With DFT (PBEsol), we obtain for CdZn3Se2STe (#8) a lowest zone-center optical phonon frequency (negative if imaginary) of 51.60 cm-1.

Calculations on SnGe4Si (#156) with DFT (PBEsol) yield a lowest zone-center optical phonon frequency (negative if imaginary) of 45.30 cm-1, an average lattice thermal conductivity at 300 K of 22.61 W/mK, a lattice thermal conductivity κ⊥ (normal to c) at 300 K of 24.86 W/mK, a lattice thermal conductivity κL along c at 300 K of 18.12 W/mK and a Tr(κL)/3 at 300 K with zero isotopic mass variance of 24.96 W/mK.

With r2SCAN meta-GGA, we obtain for Sn4Se3Te (#166) a lowest zone-center optical phonon frequency (negative if imaginary) of -55.20 cm-1.

With DFT-LDA, we obtain for Sn2GeSe3 (#156) a lowest zone-center optical phonon frequency (negative if imaginary) of 37.00 cm-1.

Calculations on RhPdAs (F-43m) with DFT (PBEsol) yield a lowest zone-center optical phonon frequency (negative if imaginary) of 185.2 cm-1.

Calculations on MgLiVO4 (#63) (pressurized to 10 GPa) with DFT (PBEsol) yield a lowest zone-center optical phonon frequency (negative if imaginary) of 102.9 cm-1.

With MACE-MPA-0 (machine-learned potential), we obtain for MgNi2Al (#123) (uniaxial strain ε = +2.25% along [110]) a lowest zone-center optical phonon frequency (negative if imaginary) of 138.1 cm-1.

Calculations on ZnMnF6 (#148) with DFT (PBEsol) yield a lowest zone-center optical phonon frequency (negative if imaginary) of 116.3 cm-1.

With r2SCAN meta-GGA, we obtain for W2AlC (P63/mmc) (-2.25% biaxial strain in the (10-10) plane) a lowest zone-center optical phonon frequency (negative if imaginary) of 61.49 cm-1.

With HSE06 hybrid DFT, we obtain for Ni4Sn5Ge3 (#215) a lowest zone-center optical phonon frequency (negative if imaginary) of 53.93 cm-1.

Calculations on Zn3Sn2SiP6 (#5) with PET-OMat-S (machine-learned potential) yield a lowest zone-center optical phonon frequency (negative if imaginary) of 80.31 cm-1.

Calculations on TiZrSnS6 (#8) (-1.6% equibiaxial strain in (001)) with MACE-MPA-0+D3(BJ) (machine-learned potential) yield a lowest zone-center optical phonon frequency (negative if imaginary) of 53.81 cm-1.